formula, case, functional, remark, "log10 of the equilibrium fractional coverage by the intact molecule at 250 °C, ignoring reactions"
a-SiO2 slab with 4.1 surface OH per nm², "BCl3 adsorbed, surface cell area 1.45 nm², p = 10 Pa", transition-state theory on rev-vdW-DF2//r2SCAN+rVV10, not checked against measurements; one patch of a glass that a learned potential made; the slab has a lower form, -6.6
amorphous Si3N4 with 4.3 NH2 and 4.3 NH per 100 Å² of surface, "(cyclopentadienyl)tris(dimethylamido)hafnium adsorbed on a full inhibitor layer of 1,2,4-triazole (bound by triazole + NH2* → C2H2N3* + NH3; 3.4 per nm²), surface cell area 1.16 nm², p = 10 Pa", transition-state theory on rev-vdW-DF2//r2SCAN+rVV10, not checked against measurements; one patch of a glass that a learned potential made; the slab has a lower form; with estimated vibrations, -10.4
clean W(110), "tetrakis(dimethylamido)hafnium adsorbed on a full inhibitor layer of pyrrole (bound by pyrrole → C4H4N* + ½ H2; 4.7 per nm²), surface cell area 1.48 nm², p = 10 Pa", transition-state theory on optB88-vdW//r2SCAN+rVV10, not checked against measurements; with estimated vibrations, -3.8
clean Mo(110), "tricarbonyl(trimethylenemethane)ruthenium adsorbed on a full inhibitor layer of aniline (bound by aniline → C6H6N* + ½ H2; 2.6 per nm²), surface cell area 1.54 nm², p = 10 Pa", transition-state theory on r2SCAN+rVV10, not checked against measurements; with estimated vibrations, -9.3
clean Ru(0001), "RuO4 adsorbed on a full inhibitor layer of isopropanol (bound by iPrOH → C3H7O* + ½ H2; 3.8 per nm²), less one molecule per cell,, surface cell area 1.57 nm², p = 10 Pa", transition-state theory on rev-vdW-DF2//r2SCAN+rVV10, not checked against measurements; with estimated vibrations, 0.0